RPBE//r2SCAN+rVV10 run on SnF₄(001), reaction Sn* + 4 F* + Htfac(g) → Sn vacancy + SnF3(tfac)(g) + HF(g) (tfac = trifluoroacetylacetonate) at a top Sn atom (originally bonded to 6 F), 1.65 nm² cell (remark: r2SCAN+rVV10 missed its lab check on which materials etch) finished: overall ΔE per removed atom = 1.51 eV
RPBE//r2SCAN+rVV10 run on bulk solid AlF₃ in R-3c, etch reaction AlF3(s) + H2O(g) → AlF2(OH)(g) + HF(g) (remark: only r2SCAN+rVV10 has a lab check's verdict) finished: overall ΔE per removed atom = 2.27 eV